{"compound": "Cd₃BeTe₃S", "space_group": "R3m, #160", "method": "PBEsol", "mean electron mass [m_e]": 0.12}
{"compound": "AlLiSiGeO₆", "space_group": "P2, #3", "method": "HSE06", "mean electron mass [m_e]": 0.51}
{"compound": "calcium pyrotantalate (Ca₂Ta₂O₇)", "space_group": "Fd3̄m, #227", "system": "biaxial ε_∥ = +1%, (001) plane", "method": "PBEsol", "mean electron mass [m_e]": 0.70}
{"compound": "Ba2BiTaO6", "space_group": "C2/m", "method": "GLLB-SC", "mean electron mass [m_e]": 0.59}
{"compound": "Ca-Ti-Ir-Ga compound CaTiIrGa", "space_group": "F4̄3m, #216", "method": "PBEsol", "mean electron mass [m_e]": 0.96}
{"compound": "Be2Zn3S5", "space_group": "R3m", "method": "mTASK", "mean electron mass [m_e]": 0.41}
{"compound": "titanium tin platinum selenide TiSnPtSe₆", "space_group": "Cm, #8", "method": "r2SCAN+rVV10", "remark": "doubtful", "mean electron mass [m_e]": 1.36}
{"compound": "CuS₂TaO₇", "space_group": "Cmcm, #63", "method": "rev-vdW-DF2", "remark": "doubtful", "mean electron mass [m_e]": 1.89}
{"compound": "Ca₂SrBaAs₂O", "space_group": "I4mm, #107", "method": "PBEsol", "mean electron mass [m_e]": 0.19}
{"compound": "germanium carbide (GeC)", "space_group": "P3m1, #156", "system": "6 GPa", "method": "HSE06", "mean electron mass [m_e]": 0.45}
{"compound": "strontium nitride hydride (Sr₂NH)", "space_group": "Fd3̄m, #227", "system": "lattice fixed to that of Sr₂NF", "method": "r2SCAN", "mean electron mass [m_e]": 0.70}
{"compound": "Ca₂SiTe₄", "space_group": "P2₁/m, #11", "method": "PBEsol", "mean electron mass [m_e]": 0.35}
{"compound": "beta-lithium nitride", "system": "shear strain of +3% between the [112̄0] and [11̄00] directions", "method": "GLLB-SC", "mean electron mass [m_e]": 0.43}
{"compound": "lead zirconate (PbZrO₃)", "space_group": "Amm2, #38", "system": "shear strain of +1.5% between the [100] and [010] directions", "method": "r2SCAN", "mean electron mass [m_e]": 0.36}
{"compound": "Ga₇InSe₅S₃", "space_group": "P3m1, #156", "method": "r2SCAN+D3(BJ)", "mean electron mass [m_e]": 0.19}
{"compound": "GaSbSe", "space_group": "Cm, #8", "system": "1 GPa", "method": "rev-vdW-DF2", "remark": "doubtful", "mean electron mass [m_e]": 0.57}
{"compound": "AlInCu₂S₂Se₂", "space_group": "P1, #1", "system": "3 GPa", "method": "PBEsol", "mean electron mass [m_e]": 0.11}
{"compound": "C4H9N7", "space_group": "P21/m", "system": "at 8 GPa", "method": "HSEsol", "mean electron mass [m_e]": 2.15}
{"compound": "CsBrF2", "space_group": "R-3m", "method": "MGGAC", "mean electron mass [m_e]": 1.25}
{"compound": "nitrogen (N)", "space_group": "C2/m, #12", "system": "1 GPa", "method": "HLE16", "mean electron mass [m_e]": 2.56}
{"compound": "C4H8N2O2Se", "space_group": "P-1", "system": "at 4.5 GPa", "method": "r2SCAN+D3(BJ)", "remark": "doubtful: the cell isn't fully relaxed", "mean electron mass [m_e]": 3.44}
{"compound": "C₂H₄N₂Te₂", "space_group": "P2₁/c, #14", "method": "r2SCAN", "mean electron mass [m_e]": 1.08}
{"compound": "C₈H₁₂O₄", "space_group": "P1̄, #2", "system": "4 GPa", "method": "r2SCAN+D3(BJ)", "remark": "doubtful", "mean electron mass [m_e]": 3.30}
{"compound": "Ge₂SSe", "space_group": "Pmn2₁, #31", "system": "+1.6% biaxial (010) strain at constant perpendicular cell length", "method": "rev-vdW-DF2", "remark": "doubtful", "mean electron mass [m_e]": 0.47}